{"formula": "Co4Rh", "sg": "I4/m", "case": "under biaxial strain of +1% in the (001) plane", "xc": "DFT-LDA", "net moment [μB/atom]": 1.47}
{"formula": "nickel disulfide", "sg": "Pnnm", "xc": "r2SCAN meta-GGA", "lowest optical phonon at the zone centre (negative if imaginary) [cm⁻¹]": 115.4}
{"formula": "Ca2AuIn", "sg": "P4/mmm", "xc": "LDA (VWN)", "remark": "doubtful", "mean Fermi velocity [10⁵ m/s]": 5.048}
{"formula": "Zr3S4Te2", "sg": "P-3m1", "case": "under biaxial strain of +0.5% in the (0001) plane", "xc": "DFT-LDA", "calculated band gap [eV]": 0.00}